DFT results

orthorhombic silver metasilicate (001) deposited on orthorhombic Ba2ZnAs2(010) by r2SCAN+rVV10 with HSE06 band edges => valence-band offset (Ag2SiO3 minus Ba2ZnAs2) -1.70 eV, conduction-band offset (Ag2SiO3 minus Ba2ZnAs2) -0.794 eV